{"formula": "Bi2Ba2O5", "sg": "P21/c", "xc": "r2SCAN+rVV10", "bulk elastic modulus [GPa]": 56}